formula & case & method & mean Si charge state from Bader partitioning, positive for electron loss [e] & mean Hf charge state from Bader partitioning, positive for electron loss [e] & mean O charge state from Bader partitioning, positive for electron loss [e] \\
\hline
monoclinic (P21/c) HfO2 with Si on 6.25% of the cation sites, with the dopants filling adjacent cation planes in turn, normal to the polar phase's c axis & stress-free, Hf30Si2O64 cell & r2SCAN+rVV10 & 3.29 & 2.72 & -1.38 \\